Q: What does r2SCAN give for an ordered alloy with Sb on 1 of 8 P sites in indium phosphide (No. 216) (neutral In8P7Sb supercell, space group F-43m, (111)[11-2] shear, all other stress components relaxed)?
A: The true (Cauchy) shear stress when sheared by 1.4% is 0.34 GPa, the true (Cauchy) shear stress when sheared by 3.5% is 0.83 GPa, the true (Cauchy) shear stress when sheared by 7% is 1.56 GPa, the true (Cauchy) shear stress when sheared by 10.5% is 2.18 GPa, the true (Cauchy) shear stress when sheared by 14% is 2.71 GPa and the true (Cauchy) shear stress when sheared by 17.5% is 3.13 GPa.

Q: What does PBEsol on r²SCAN geometries give for Se on Nb's site at the coherent twin boundary on (112) in Nb (Im-3m) (after sliding sideways from the ideal structure) (remark: not checked against measurements; the reference site may not be converged)?
A: The E_seg at the site nearest the fault plane, negative for binding is -0.164 eV and the E_seg at the most stable site near the fault, negative for binding is -0.201 eV.